DFT results

r²SCAN+rVV10 gives Li2Sn4B9N9Se8 (P3m1) a total magnetic moment per atom of 0.0 μB/atom. r²SCAN+U predicts that GdTi(BO3)2 (P-1) (remark: the magnetic order is undecided) has a total magnetic moment per atom of 0.0 μB/atom. r2SCAN gives Ti₃MoN₄ (I4/mmm) a total magnetic moment per atom of 0.0 μB/atom. r²SCAN+U+rVV10 predicts that Cu₆SnO₈ (Fm3̄m) has a total magnetic moment per atom of 0.0 μB/atom. r2SCAN gives ullmannite-type PdSbS (P2₁3) a total magnetic moment per atom of 0.0 μB/atom. r2SCAN predicts that K4Mo14N21 (R3) has a total magnetic moment per atom of 0.0 μB/atom. r²SCAN+rVV10 predicts that NiAuBi3 (P63mc) has a total magnetic moment per atom of 0.0 μB/atom. r2SCAN predicts that Li₄Ta₇PoO₂₂ (R3̄) has a total magnetic moment per atom of 0.0 μB/atom. r²SCAN+rVV10 gives Mg₃₀HgZnSe₃₂ (Pm3̄m) a total magnetic moment per atom of 0.0 μB/atom. r2SCAN predicts that CsSc₄S₆ (C2/m) has a total magnetic moment per atom of 0.0 μB/atom. r2SCAN gives TlPb₇ (Fm3̄m) a total magnetic moment per atom of 0.0 μB/atom. r²SCAN+rVV10 gives Ca₄MgTe₅ (R3̄m) a total magnetic moment per atom of 0.0 μB/atom.